hydroxylated m-HfO₂(1̄11) (2.3 terminal and 2.3 bridging OH nm⁻²) after exchange of 1.5 OH nm⁻² for Br, reaction OH(surface) + 1/2 Br2(g) → Br(surface) + 1/2 O2(g) + 1/2 H2(g), 1.31 nm² slab cell | RPBE//r2SCAN+rVV10 (remark: not checked against measurements) | mean reaction energy between zero coverage and this coverage 1.49 eV
initially bare Al(100), after adsorbing 0.8 Cl per nm², reaction Cl(g) → Cl(surface), 1.27 nm² cell | rev-vdW-DF2//r2SCAN+rVV10 (remark: r2SCAN+rVV10 missed its lab check) | mean reaction energy between zero coverage and this coverage -3.49 eV
initially bare bixbyite In2O3(111), after replacing 10.1 O per nm² by 2 F each, reaction O(surface) + 2 HF(g) → 2 F(surface) + H2O(g), 1.78 nm² cell | r2SCAN+rVV10 (remark: not checked against measurements; a rebuilt layer, which a real surface needn't reach) | mean reaction energy between zero coverage and this coverage -1.56 eV | interval-averaged reaction energy (coverage from 6.8/nm² to the current coverage) -1.27 eV
restructured bare (010)-oriented beta-Ga₂O₃ surface after exchanging 10.2 × 10¹⁴ O atoms/cm² for 2 F apiece, reaction O(surface) + 2 HF(g) → 2 F(surface) + H2O(g), 1.37 nm² slab cell | HSE06//r2SCAN+rVV10 (remark: not checked against measurements; a rebuilt layer, which a real surface needn't reach) | mean reaction energy between zero coverage and this coverage -1.43 eV | interval-averaged reaction energy (coverage from 7.3/nm² to the current coverage) -0.77 eV